First-principles data

Task: estimate the r²SCAN + transition-state theory with a kT/h prefactor result for a regular O atom near the interface of amorphous SiO2 on amorphous InGaZnO4 (model 2) (2.1 Å into the amorphous InGaZnO4 from interface 2, total charge +1, reaction: O-H → H on another O, sought towards the channel's middle) (remark: one path at one site in one model; an end point may not be fully relaxed; not checked against measurements).
Answer: zero-point-corrected log10 of the reverse reaction rate in s⁻¹ at 125 °C -5.7 and zero-point-corrected log10 of the reverse reaction rate in s⁻¹ at 400 °C 2.1

Task: estimate the HSE06 (partly with r²SCAN force constants) + T-matrix and Boltzmann transport result for N-site S in β-silicon nitride (site: N 2c (3-fold axis), charge state: +1, 1E20 defects/cc, w/o free-carrier scattering, directional avg.) (remark: the same calculation in r2SCAN missed its lab check on dopants that give free carriers; this method makes the pure crystal's conductivity far too high).
Answer: lattice thermal conductivity at room temperature with defect scattering from the mass difference only 167 W/(m K)

Q: What does HSE06 on r²SCAN+rVV10 geometries give for substitutional hafnium at the Zr site in the 180° polarization domain wall lying on (110) in Pca2_1 Hf0.5Zr0.5O2 (with the tetragonal pattern reversed and the polar layers in register, cations ordered in planes that alternate along c, charge 0, defect at (0.5, 0, 0.5) of the non-polar parent's cell, one defect per 74 Å² of wall, wall moving with oxygen crossing the cation plane) (remark: not checked against measurements; depends on the cell's width)?
A: The energy barrier for the domain wall to step through the defect in the easier direction is 0.257 eV, the ΔE‡ of the domain-wall step through the defect, harder direction is 0.283 eV, the maximum cumulative energy rise as the domain wall passes the defect, easier direction is 0.301 eV, the largest overall uphill energy for the domain wall to get past the defect, harder of the two directions is 0.308 eV and the E_b of the pristine domain wall (same wall area) is 0.283 eV.

Q: What does LDA on rescaled PBEsol geometries give for the close-packed B-type step (triangular microfacet) on the (111) surface of cobalt disilicide (fluorite phase, stoichiometric monolayer step from vicinal (553), unreconstructed 14.1 Å terraces topped by an intact Si-Co-Si triple layer, PBEsol-preferred edge termination at the middle of the chemical potential range, its most undercoordinated atom Co with 6 neighbors) (remark: rough, as it depends on the slab's thickness; such dipoles came out smaller than the few measured ones)?
A: The electric dipole moment of one repeat length of step (positive for work function change ΔΦ < 0) is 0.116 D.

Q: What does harmonic transition-state theory on optB88-vdW//rev-vdW-DF2 give for CHCHCHC* → CHCHC* + CH* on Al-terminated RuAl(100) (remark: the same calculation in rev-vdW-DF2 missed its lab check on barriers)?
A: The log10 k_f(200 °C) in s⁻¹ is -0.9, the log10 k_f(300 °C) in s⁻¹ is 1.5, the log10 k_f(400 °C) in s⁻¹ is 3.2 and the lg(k_rev/s⁻¹) at 300 °C, site-normalised, unit coverages is 5.7.

Task: estimate the LAK + Boltzmann transport with a constant mean free path result for YNiIn2 (Cmcm) (r2SCAN-optimized geometry with lattice parameters a < c < b) (remark: not checked against measurements).
Answer: [ρ(B) − ρ(0)]/ρ(0) (orbital, B ⊥ J, mean of three axes, Bλ = 100 T nm) 1.4 %, [ρ(B) − ρ(0)]/ρ(0) (orbital, B ⊥ J, mean of three axes, Bλ = 1000 T nm) 27 %, longitudinal Lorentz-force magnetoresistance Δρ/ρ_0 (three-axis mean, B × mean free path = 100 T nm) 0.38 % and longitudinal Lorentz-force magnetoresistance Δρ/ρ_0 (three-axis mean, B × mean free path = 1000 T nm) 8.1 %

Task: estimate the ωB97X-D3(BJ) result for gaseous AlH2(OH)⁺ (doublet, cation of: dihydrido(hydroxo)aluminium).
Answer: E_ZPE 0.581 eV, harmonic wavenumber of the lowest-frequency vibration 188 cm-1 and highest harmonic vibrational frequency 3995 cm-1

Q: What does CCSD(T)//ωB97X-D3(BJ) give for the gas-phase dissociative ionization e⁻ + BMe(OtBu) → BMe⁺ + OtBu + 2 e⁻ (remark: not checked against measurements)?
A: The 0 K thermochemical limit for the reaction is 13.54 eV.

Q: What does DD-RSH-CAM give for Ge-site W in hexagonal germanium dioxide?
A: The emission linewidth at room temperature for hole capture by the +1 charge state is 0.90 eV.

Q: What does r²SCAN+rVV10 give for the band of the antisymmetric deformation of CH3 bonded to C (2 modes per cell) at the reacting site after the step O-H* + Si(nPr)(OMe)3 → O-Si(nPr)(OMe)2* + MeOH on amorphous SiO2 with 4.1 OH per nm² (1.5 nm² cell) (remark: not checked against measurements; one small patch, and a learned potential made the glass; the product may have lower forms)?
A: The IR intensity per cell with the field normal to the surface is 4.1 km/mol.

Q: What does RPBE ΔSCF on r²SCAN+rVV10 geometries give for a C atom (in C4H10AlO; bonded to 3 H and Al) of reacted AlMe2(OiPr) (split into C4H10AlO (on Mo) and CH3 (on Mo)) on adsorbate-free Mo(110) (adsorbate coverage of 0.89 per nm²) (remark: not checked against measurements; other products may be lower; the hole is probably overscreened in this small cell; a charge-transfer final state, so the main line may lie higher)?
A: The C 1s BE shift referenced to C with 3 H and one Al as bonded neighbours in Me2Al(OiPr) vapour, after addition of the adsorbate-free substrate's work function is -1.33 eV.

Q: What does r²SCAN on r²SCAN+rVV10 geometries give for a Mo atom (in ClMoO2; bonded to 2 O and Cl, and to 2 O of the surface) of reacted MoO2Cl2 (split into ClMoO2 (on O and Y) and Cl (on Y)) on adsorbate-free Y2O3(111) in the bixbyite structure (adsorbate coverage of 0.52 per nm²) (remark: other products may be lower)?
A: The initial-state Bader charge of Mo (no core hole) is 2.59 e.

Task: estimate the rev-vdW-DF2 result for the cyclic adsorbate cyclo[C(CH3)(NCH3)N(CH3)Si] on a Ru(10-11) slab (remark: this method missed its lab check; a pose with a barely broken bond is lower; some starts fell apart, so it may be short-lived).
Answer: formation energy relative to CH4(g), NH3(g), SiH4(g) and H2(g) 0.72 eV

Q: What does optB88-vdW//rev-vdW-DF2 give for CHNH2(ads) → CHNH(ads) + H(ads) on NiSi(010) (Ni/Si termination, b < a < c) (remark: not checked against measurements)?
A: The ΔE_r (each adsorbed species calculated separately) is -0.19 eV.

Q: What does HSE06 (partly with r²SCAN force constants) + T-matrix and Boltzmann transport give for Ga-site Er in monoclinic gallium oxide (1 × 10²⁰ charge-neutral defects per cm³ on octahedral gallium sites) (remark: the same calculation in r2SCAN missed its lab check)?
A: The mean phonon scattering rate at 1.5 THz due solely to defect-induced IFC changes is 1.1 ns⁻¹, the mean phonon scattering rate at 2 THz due solely to defect-induced IFC changes is 5.1 ns⁻¹, the mean phonon scattering rate at 3 THz due solely to defect-induced IFC changes is 62 ns⁻¹, the mean phonon scattering rate at 4 THz due solely to defect-induced IFC changes is 58 ns⁻¹ and the mean phonon scattering rate at 6 THz due solely to defect-induced IFC changes is 37 ns⁻¹.

Q: What does DFT-r2SCAN give for tungsten atom replacing nickel at the Σ3 [1-10](111) symmetric tilt grain boundary in NiAl of CsCl type (0.57 nm² per solute atom) (remark: not checked against measurements)?
A: The minimum segregation energy over all sites, relative to a substitutional site in bulk NiAl (negative if bound) is -0.50 eV.